DFT-r2SCAN gives Rb2CaH4 in I4/mmm a quadrupole coupling size (Ca) of 0.125 MHz and a highest NQR line (Ca) of 0.027 MHz. DFT-r2SCAN predicts that Ni2Pd8Zn in C2/m has a quadrupole coupling size (Zn) of 3.15 MHz and a highest NQR line (Zn) of 0.926 MHz.